DFT results

According to HSE06+D3(BJ), a sheet of Hf5S7Se3 (space group Cm) (2 layers) has an ionization potential of 6.54 eV.

At the DFT (PBEsol) level, Nb2Sb12Te21 (space group R-3) (far pair) shows a calculated widest gap near the Fermi level of 0.255 eV and a calculated gap between filled and empty levels of 0.000 eV.

According to DFT (r2SCAN), neutral antisite Au on the Cu sublattice (site 1 of 5) in Bi3Sn3Cu5Au (space group P3m1, No. 156) (36-atom simulation cell) has a mean outward shift of the defect site's first shell of neighbours of 0.094 Å and a largest shift of a host atom of 0.132 Å.

At the DFT-LDA level, Ca2Sr2SiGe (space group Imma, No. 74) (remark: doubtful: it includes the strain energy of another functional's geometry) shows an energy of formation of -0.52 eV per atom.

At the DFT (PBEsol) level, AuAg5 (space group P-62m) shows a density of states within about 0.4 eV of the Fermi level of 0.276 states/eV per atom.

According to HISS, a (100) film of TiPt5 (about 10 Å thick, with Cu for the outermost Pt) has a calculated band gap of 0.00 eV.

At the DFT (r2SCAN) level, Ca5Sb3 (space group P6_3/mcm, No. 193) shows a density of states within about 0.4 eV of the Fermi level of 0.262 states/eV per atom.

According to PET-OMAD-S (machine-learned potential), HfTa4N4 (space group I4/m) has a volume of 11.5 Å³ per atom.